a-InGaZnO4 at a low density of 5.24 g/cm³, Ga atom (bonded to 4 O; 3.41 Å from the defect) at interstitial H (charge -1; as a hydroxyl; nearest metals Zn at 2.5 Å, In at 2.7 Å, In at 2.7 Å, Zn at 3.1 Å and In at 3.3 Å) | r²SCAN (remark: such values missed their lab check; a learned potential made the glass; it may ionize in a larger cell; metals trap two of the electrons, and in HSE06 such forms are almost never as stable as charge +1; includes a lasting rearrangement of the glass) | ⁷¹Ga QCC (C_Q) -16.4 MHz | quadrupole asymmetry parameter η 0.62